DFT results

HSE03 run on trigonal In4Se3S (#156) finished: calculated maximum bandgap in the neighbourhood of the Fermi energy = 1.078 eV, calculated E_LUMO − E_HOMO = 1.078 eV
PET-MAD-S 1.6 (machine-learned potential) run on monoclinic Al2In2N3P (#8), neutral Al-on-P antisite, 32-atom cell, chemical potentials of the pure elements finished: energy of formation = 4.90 eV
DFT (PBEsol) run on orthorhombic W2VCN2 (#38), (010)-oriented surface, 4.3 Å thin film finished: γ_surf = 3.20 J m-2
DFT-LDA run on SrPd5 (P6/mmm), neutral Pd vacancy (6-fold site), 36-atom cell, Pd-rich finished: energy of formation = 1.03 eV
DFT-LDA run on monoclinic PtSnS2Se2 (#6), freestanding sheet, 3 layers thick (remark: doubtful) finished: E_vac − E_CBM = 4.77 eV
DFT (PBEsol) run on cubic AlSb finished: a = 6.169 angstrom, ρ_calc = 4.209 g/cm3, average nearest-neighbor distance ⟨d_NN⟩ = 2.671 angstrom, mean interatomic distance between aluminum and its 4 nearest neighbouring atoms = 2.671 angstrom; vs experiment: a = 6.14 Å (300 K), density = 4.279 g/cm³ (zincblende)
DFT (PBEsol) run on rhombohedral Hg2STe (#160), (11-20)-oriented surface, 4.4 Å thin film finished: ionization potential = 5.26 eV
DFT (PBE) run on rhombohedral AlB4N4P (#160), Zn substituting for B (site 4 of 4), 1 out of 16 finished: DOS within ~0.4 eV of E_F = 0.071 states/eV per atom
r2SCAN meta-GGA run on CoRuGeSi, slab cut parallel to the (100) plane, thickness t ≈ 14 Å (ordered-cell indices), Pd substitution at the outermost Ge sites (remark: doubtful) finished: workfunction = 4.27 eV
DFT (PBE) run on Ta3Nb2C5 (Immm), (010) surface, 8.9 Å film (remark: doubtful: it includes the strain energy of another functional's geometry) finished: γ_surf = 1.52 J m-2
rVV10 run on hcp Y (#194), (10-10)-oriented surface, 15.6 Å thin film (remark: doubtful: it includes the strain energy of another functional's geometry) finished: γ_surf = 1.09 J m-2
DFT (PBEsol) run on rhombohedral Sn2GeSi (#160), Sb substituting for Sn (next to 1 Ge and 3 Si), with 25% antimony finished: DOS within ~0.4 eV of E_F = 0.268 states/eV per atom